With r2SCAN, we obtain for intermetallic Ti8Fe6IrPt [I4/mmm] a ρ_calc of 8.613 g/cm^3, a nearest-neighbor distance averaged over all atoms of 2.558 Å, an a-axis lattice constant of 4.152 Å, a c-axis length of 24.72 Å and a mean distance between the platinum site and the 14 closest atoms of 2.855 Å.

With r2SCAN, we obtain for Pt2PdMn3 [P3m1] (remark: not the ground state) a ρ_calc of 12.01 g/cm^3, a nearest-neighbor distance averaged over all atoms of 2.663 Å, an a-axis lattice constant of 2.836 Å, a c-axis length of 13.13 Å and a mean distance between the manganese site and the 12 closest atoms of 2.779 Å.

With r2SCAN, we obtain for intermetallic RuAg [Pm-3m] a ρ_calc of 11.33 g/cm^3, a nearest-neighbor distance averaged over all atoms of 2.710 Å, an a-axis lattice constant of 3.129 Å and a mean distance between the silver site and the 8 closest atoms of 2.710 Å.

With r2SCAN, we obtain for PdNi6Sn4 [P3m1] a ρ_calc of 9.382 g/cm^3, a nearest-neighbor distance averaged over all atoms of 2.512 Å, an a-axis lattice constant of 4.269 Å, a c-axis length of 10.47 Å and a mean radius of the first coordination shell around the tin site of 2.679 Å.

Calculations on intermetallic ScAuAl [P-62c] with PBEsol yield a ρ_calc of 8.219 g/cm^3 and a nearest-neighbor distance averaged over all atoms of 2.702 Å.

Calculations on Hg2BeSSe2 [Imm2] with PBEsol yield a ρ_calc of 7.146 g/cm^3, a nearest-neighbor distance averaged over all atoms of 2.414 Å, an a-axis lattice constant of 3.913 Å, a unit-cell edge length b of 3.981 Å, a c-axis length of 17.90 Å and a mean distance between the mercury site and the 4 closest atoms of 2.608 Å.

Calculations on Ga2Rh2ZrHfMg2 [Fmm2] with r2SCAN yield a ρ_calc of 7.940 g/cm^3, a nearest-neighbor distance averaged over all atoms of 2.731 Å, an a-axis lattice constant of 9.237 Å, a unit-cell edge length b of 9.323 Å and a c-axis length of 12.89 Å.

With r2SCAN, we obtain for intermetallic Nb7Pb [I4/mmm] a ρ_calc of 9.486 g/cm^3, a nearest-neighbor distance averaged over all atoms of 2.843 Å, an a-axis lattice constant of 4.702 Å, a c-axis length of 13.58 Å and a mean distance between the lead site and the 8 closest atoms of 2.977 Å.

Calculations on scandium platinum aluminum germanide (Sc2PtAl4Ge2) [I4/mmm] with r2SCAN yield a ρ_calc of 5.554 g/cm^3, a nearest-neighbor distance averaged over all atoms of 2.592 Å, an a-axis lattice constant of 4.124 Å, a c-axis length of 18.92 Å and a mean distance between the platinum site and the 8 closest atoms of 2.495 Å.

With r2SCAN, we obtain for cobalt nickel silicide (CoNi7Si2) [I4/mmm] (remark: not the ground state) a ρ_calc of 7.569 g/cm^3, a nearest-neighbor distance averaged over all atoms of 2.303 Å, an a-axis lattice constant of 3.597 Å, a c-axis length of 17.83 Å and a mean radius of the first coordination shell around the nickel site of 2.439 Å.

Calculations on Hf4Pd4BiSb3 [Fmm2] with r2SCAN+D3(BJ) yield a ρ_calc of 10.60 g/cm^3, a nearest-neighbor distance averaged over all atoms of 2.740 Å, an a-axis lattice constant of 6.073 Å, a unit-cell edge length b of 8.622 Å, a c-axis length of 20.52 Å and a mean distance between the palladium site and the 9 closest atoms of 2.813 Å.

With HSE06, we obtain for Ge2Bi2Se5 [Cm] a ρ_calc of 6.310 g/cm^3, a nearest-neighbor distance averaged over all atoms of 2.642 Å, an a-axis lattice constant of 12.95 Å, a unit-cell edge length b of 5.773 Å, a c-axis length of 9.100 Å and a ∠(a, c) of the conventional cell of 132.2 deg.

Calculations on intermetallic HfMnRhIr [P-42m] with PBEsol yield a ρ_calc of 14.35 g/cm^3, a nearest-neighbor distance averaged over all atoms of 2.690 Å, an a-axis lattice constant of 6.364 Å, a c-axis length of 6.039 Å and a mean distance between the iridium site and the 14 closest atoms of 2.889 Å.

Calculations on ordered AlP0.5Sb0.5 [P1] with HSE06 yield a ρ_calc of 3.496 g/cm^3, a nearest-neighbor distance averaged over all atoms of 2.447 Å, an a-axis lattice constant of 7.107 Å, a unit-cell edge length b of 7.117 Å and a c-axis length of 8.227 Å.

Calculations on iron germanide (Fe5Ge3) [I4/mcm] with r2SCAN yield a ρ_calc of 8.044 g/cm^3, a nearest-neighbor distance averaged over all atoms of 2.421 Å, an a-axis lattice constant of 9.225 Å, a c-axis length of 4.824 Å and a mean radius of the first coordination shell around the iron site of 2.629 Å.

With PBEsol, we obtain for LaTeF [P4/nmm] a ρ_calc of 6.971 g/cm^3, a nearest-neighbor distance averaged over all atoms of 2.807 Å, an a-axis lattice constant of 4.251 Å, a c-axis length of 7.526 Å and a mean distance between the lanthanum site and the 4 closest atoms of 2.591 Å.

Calculations on Sm2MnIr2 [C2/m] with PBEsol yield a ρ_calc of 12.25 g/cm^3, a nearest-neighbor distance averaged over all atoms of 2.699 Å, an a-axis lattice constant of 6.896 Å, a unit-cell edge length b of 8.780 Å, a c-axis length of 6.901 Å and a ∠(a, c) of the conventional cell of 106.3 deg.

Calculations on MnOF [P41212] with r2SCAN (remark: not the ground state) yield a ρ_calc of 4.665 g/cm^3, a nearest-neighbor distance averaged over all atoms of 1.914 Å, an a-axis lattice constant of 4.559 Å, a c-axis length of 6.160 Å and a mean distance between the manganese site and the 6 closest atoms of 1.994 Å.

Calculations on intermetallic Pd3PtCu4 [P4/mmm] (P4/mmm atomic arrangement with 33% mixed pairs) with r2SCAN yield a ρ_calc of 12.03 g/cm^3 and a nearest-neighbor distance averaged over all atoms of 2.582 Å.

With r2SCAN, we obtain for Ca3HgO [Pm-3m] a ρ_calc of 5.001 g/cm^3, a nearest-neighbor distance averaged over all atoms of 2.609 Å, an a-axis lattice constant of 4.818 Å and a mean distance between the mercury site and the 12 closest atoms of 3.407 Å.

Calculations on intermetallic Ta2Ni3PdAu2 [I212121] with r2SCAN yield a ρ_calc of 15.11 g/cm^3, a nearest-neighbor distance averaged over all atoms of 2.612 Å, an a-axis lattice constant of 5.537 Å, a unit-cell edge length b of 7.265 Å and a c-axis length of 11.35 Å.

Calculations on intermetallic Cu2In3Bi2 [C2/m] with r2SCAN yield a ρ_calc of 9.016 g/cm^3, a nearest-neighbor distance averaged over all atoms of 2.792 Å, an a-axis lattice constant of 14.49 Å, a unit-cell edge length b of 3.291 Å, a c-axis length of 6.873 Å and a ∠(a, c) of the conventional cell of 91.52 deg.

Calculations on cadmium mercury beryllium selenide (CdHg3BeSe5) [Imm2] with r2SCAN yield a ρ_calc of 6.967 g/cm^3, a nearest-neighbor distance averaged over all atoms of 2.559 Å, an a-axis lattice constant of 4.161 Å, a unit-cell edge length b of 4.161 Å, a c-axis length of 30.78 Å and a mean distance between the beryllium site and the 4 closest atoms of 2.345 Å.

Calculations on cadmium copper iodide (CdCu2I4) [I-42m] with HSE06 yield a ρ_calc of 5.171 g/cm^3, a nearest-neighbor distance averaged over all atoms of 2.672 Å, an a-axis lattice constant of 6.176 Å, a c-axis length of 12.58 Å and a mean distance between the cadmium site and the 4 closest atoms of 2.820 Å.